{"compound": "bare (-111) surface of monoclinic HfO2", "system": "F atom (bonded to Hf of the surface) of reacted SiMe3F (split into C3H9Si (on O) and F (on Hf)), surface concentration Γ = 0.76 nm⁻²", "method": "PBEsol ΔSCF on r2SCAN+rVV10 geometries", "remark": "its lab check passed, but had no case like this; other products may be lower", "F 1s core ionization energy (relative to the vacuum level of the surface with no adsorbate, calibrated using one experimental peak) [eV]": 689.20}